At the LAK + defect scattering theory level, a Va_Hf center in tetragonal intermetallic Al3Hf (I4/mmm, No. 139) (D0_22 structure) (remark: not checked against measurements) shows an average residual resistivity per at.% over crystal directions, dilute limit of 36.5 μΩ cm per at.%. At the PBEsol + defect scattering theory level, interstitial Ru in RuAl (Pm-3m) (remark: not checked against measurements; may not be converged with the cell's size; a host atom left its site as it relaxed) shows a residual resistivity increase per at.% of defects, dilute limit of 20.4 μΩ cm per at.%. According to RPBE + defect scattering theory, a Cl_i center in cubic intermetallic Mo3Al (Pm-3n, No. 223) (remark: not checked against measurements) has a residual resistivity increase per at.% of defects, dilute limit of 45.1 μΩ cm per at.%. According to RPBE + defect scattering theory, interstitial Ca in CaSi2 (R-3m) (remark: not checked against measurements) has an average residual resistivity per at.% over crystal directions, dilute limit of 24.2 μΩ cm per at.%. According to PBEsol + defect scattering theory, an Au_Rh center in cubic Rh (Fm-3m, No. 225) has a residual resistivity increase per at.% of defects, dilute limit of 1.38 μΩ cm per at.%. At the RPBE + defect scattering theory level, a Co_Al center in tetragonal intermetallic Al3Zr (I4/mmm, No. 139) (D0_23-ordered, aluminum site at Wyckoff 4c) (remark: not checked against measurements; the functionals differ widely) shows an average residual resistivity per at.% over crystal directions, dilute limit of 33.3 μΩ cm per at.%. At the RPBE + defect scattering theory level, a Re_Al center in cubic intermetallic Al3Sc (Pm-3m, No. 221) (remark: not checked against measurements) shows a residual resistivity increase per at.% of defects, dilute limit of 30.9 μΩ cm per at.%. At the LAK + defect scattering theory level, Ge on Al's site in CuAl2 (I4/mcm) (remark: not checked against measurements) shows an average residual resistivity per at.% over crystal directions, dilute limit of 1.90 μΩ cm per at.%.